First-principles data

Within PBEsol on HSE06 geometries, the point defect Os_Si in 4H-carborundum in P63mc (4H polytype, charge +1, spin 1/2, on the quasi-cubic site of Si, about Cs symmetry, nucleus: Si with 4 C at 1.88 to 1.90 Å, 3.15 Å from the atom with the most spin) (remark: the isotropic part lacks core polarization) is found to have an isotropic ²⁹Si hyperfine coupling a of 3.20 MHz and an axial ²⁹Si hyperfine coupling b (A∥ = a + 2b) of -0.27 MHz.
Within r2SCAN on HSE06 geometries, Pt on Si's site next to Sn on Si's site in diamond cubic Si in Fd-3m (charge +1, spin 1/2, about Cs symmetry, nucleus: Si with 4 Si at 2.35 Å, 3.76 Å from the atom with the most spin, mean of 2 alike) (remark: the isotropic part lacks core polarization) is found to have an isotropic ²⁹Si hyperfine coupling a of -19.6 MHz and an axial ²⁹Si hyperfine coupling b (A∥ = a + 2b) of -4.04 MHz.